Computed values

crystal; symmetry; case; method; remark; result
Br2 Ca1 Hg1; R-3m; (11-20) face, 8.3 Å film; LDA; -; E_vac − E_CBM 2.98 eV
Cu1 Mg2 Ni1; Fm-3m; (1 1 0) face, 4.3 Å film; PBEsol; -; computed energy band gap 0.00 eV
Nb6WZn; I4/mmm; Ga substituting for Zn, 1 in 4; v2-sregTM; -; electronic density of states near the Fermi level (within about 0.4 eV) 0.993 states/eV per atom
Ir2 Mg3 Rh1 Sn3; P-62m; neutral Mg_Sn, 27-atom cell, from the pure elements; r2SCAN+rVV10; doubtful: it includes the strain energy of another functional's geometry; defect formation enthalpy ΔH_f 0.33 eV